{"compound": "VWMo2Si8", "space_group": "P4/mmm", "method": "DFT (r2SCAN)", "phonon-limited basal-plane resistivity at 300 K [uOhm cm]": 19.28, "c-axis electron-phonon resistivity at 300 K [uOhm cm]": 70.68, "electron-phonon coupling constant λ": 0.195, "electronic MFP λe (T = 300 K) [nm]": 16.20}
{"compound": "SrSnHgO2I2", "space_group": "#8", "method": "MACE-MPA-0 (machine-learned potential)", "min. optical phonon freq. at Γ (imag. as negative) [cm⁻¹]": 41.40}